Computed values

We ran DFT (r2SCAN) on the Fe_{i} defect in 3C-silicon carbide (remark: a lower state may be missing) and found that its unpaired electrons (charge +2) is 0.0, its unpaired electrons (charge +1) is 1, its unpaired electrons (charge 0) is 2 and its local moment on the Fe atom (charge 0, in its PAW sphere) is 1.49 μB.